Task: estimate the LDA result for WSi2 (Fm-3m).
Answer: N(E) within ~0.2 eV of E_F 0.708 states/eV per atom and energy per atom referenced to the P6222 structure 839.3 meV atom⁻¹

Task: estimate the PBE result for GaSb3As4 (R3m, No. 160) (lattice fixed to that of GaIn3As4).
Answer: N(E) within ~0.2 eV of E_F 0.419 states/eV per atom

Q: What does PBEsol give for Si5C4Sn (R3m, No. 160) (P = 20 GPa)?
A: The N(E) within ~0.2 eV of E_F is 0.261 states/eV per atom.

Q: What does WC give for BaSc2ZrS4 (C2/m)?
A: The N(E) within ~0.2 eV of E_F is 0.403 states/eV per atom.

Task: estimate the r²SCAN result for Nb3Ir (Pm-3n) (+1.2% biaxial strain in the (001) plane) (remark: doubtful: the k-mesh, or the interpolation on it, may be too coarse).
Answer: N(E) within ~0.2 eV of E_F 0.569 states/eV per atom

Task: estimate the PBE+D3(BJ) result for TaWS4 (P-6m2, No. 187).
Answer: N(E) within ~0.2 eV of E_F 0.388 states/eV per atom

Q: What does AM05 give for Co2GaAl (P4/mmm, No. 123)?
A: The N(E) within ~0.2 eV of E_F is 0.512 states/eV per atom and the mean carrier speed at the Fermi energy is 2.635 10⁵ m/s.

Task: estimate the r²SCAN result for Co4MgGe (P-6m2, No. 187) (P = 15 GPa).
Answer: N(E) within ~0.2 eV of E_F 1.084 states/eV per atom, spin polarization near the Fermi level -64.01 % and largest local spin magnetic moment μ_spin 1.774 Bohr magnetons

Q: What does LDA give for Mo3Ir (Pm-3n, No. 223) ((110)-plane biaxial strain: +1.5%)?
A: The N(E) within ~0.2 eV of E_F is 1.252 states/eV per atom.

Task: estimate the WC result for PtCo2Ni (P4/mmm, No. 123) (lattice fixed to that of FeCo2Ni).
Answer: N(E) within ~0.2 eV of E_F 1.006 states/eV per atom, mean carrier speed at the Fermi energy 3.489 10⁵ m/s, spin polarization near the Fermi level -52.28 % and largest local spin magnetic moment μ_spin 1.711 Bohr magnetons

Task: estimate the PBE result for L12 MnPt3 (Pm-3m).
Answer: N(E) within ~0.2 eV of E_F 0.802 states/eV per atom, mean carrier speed at the Fermi energy 3.964 10⁵ m/s, spin polarization near the Fermi level 22.36 %, second-order elastic constant C12 174.0 GPa, second-order elastic constant C44 111.1 GPa and largest local spin magnetic moment μ_spin 3.773 Bohr magnetons
When MnPt3 (Pm-3m) is measured, the ordered moment is 3.64 μB (Cu3Au type, for Mn).

Q: What does PBEsol give for ZrTiMoN3 (P3m1, No. 156)?
A: The N(E) within ~0.2 eV of E_F is 0.511 states/eV per atom.